DFT results

antiferrodistortive SrTiO3, -1% biaxial strain parallel to (001) / MACE-MPA-0+D3(BJ) (machine-learned potential) / lowest optical phonon frequency at Γ (imaginary shown as negative) -106.1 cm-1
LiPZr2O6 (P4/mmm) / MACE-MPA-0 (machine-learned potential) / lowest optical phonon frequency at Γ (imaginary shown as negative) -392.3 cm-1